Computed values

At the rVV10 level, a sheet of monoclinic rhodium(III) bromide (C2/m) (3 layers) shows an ionization energy of 6.1 eV. According to HISS+SOC, the (11-20) facet of trigonal BaCu2Se2 (barium copper selenide) (P-3m1) (8.3 Å film) has an ionization energy of 4.3 eV. At the r2SCAN+D3(BJ) level, a rhombohedral silver indium selenide(11-20) slab (R3m) (6.5 Å film) shows an ionization energy of 5.6 eV. At the r2SCAN+rVV10 level, the (110) facet of tetragonal Ta2Co2AlSb (tantalum cobalt aluminum antimonide) (I-42d) (10.2 Å film) shows an ionization energy of 4.4 eV. According to HSE06, the (010) facet of monoclinic MgY2Te4 (magnesium yttrium telluride) (C2/m) (8.5 Å film) has an ionization energy of 6.1 eV. At the PBEsol level, the (010) facet of orthorhombic CsRbPdSe2 (cesium rubidium palladium selenide) (Imm2) (11.4 Å film) shows an ionization energy of 3.9 eV. At the LDA level, an orthorhombic zinc metagermanate(001) slab (Pnma) (7.5 Å film) shows an ionization energy of 7.1 eV. According to PBEsol, a monoclinic BiTeS(001) slab (C2/m) (5.6 Å film) has an ionization energy of 4.4 eV. At the rSCAN level, the (010) facet of monoclinic Sc2Zr2O7 (scandium zirconium oxide) (C2/m) (4.4 Å film) shows an ionization energy of 6.3 eV. At the v2-sregTM level, a tetragonal Hf-Ru-Pd-Bi compound Hf2RuPdBi2(010) slab (I-42d) (4.5 Å film) shows an ionization energy of 4.1 eV. According to PBEsol, a monoclinic Pb3CdSeTe3(010) slab (Cm) (6.6 Å film) has an ionization energy of 4.6 eV. At the mTASK level, a tetragonal AcZnAsO(100) slab (P4/nmm) (4.1 Å film) shows an ionization energy of 4.0 eV.